Computed values

Compound, Space group, Method, Bulk modulus [GPa]
ordered Si₀.₅Ge₀.₅C, "Pmn2₁, #31", DFT (PBEsol), 189
Ru-Zn-Cd compound RuZnCd₅, "Immm, #71", PET-OMat-S (machine-learned potential), 78
magnesium zinc hafnium nitride (Mg₃ZnHf₄N₈), "C2, #5", SevenNet-0+D3(BJ) (machine-learned potential), 151
Ta-Ni-Cu compound TaNi₆Cu₅, "P2/m, #10", EAM (force field), 161